DFT results

Zn2SnO4 (P4122) with F at 3.1×10²¹ cm⁻³ on 6.25% of O sites (periodic array of neutral dopants, site beside 3 Zn and 1 Sn, at the undoped r2SCAN lattice, site symmetry 1) was studied in r2SCAN meta-GGA (remark: not checked against measurements; another form is close in energy, and other methods may prefer it), where its mean NN distance dNN of F equals 2.220 Å, its minimum nearest-neighbour distance of F equals 2.100 Å, its largest distance from F to a nearest neighbor equals 2.359 Å, its F off-center displacement equals 0.15 Å, its avg. NN bond length of the replaced host atom (undoped) equals 2.042 Å and its mean stress-free linear lattice strain equals 0.734 %.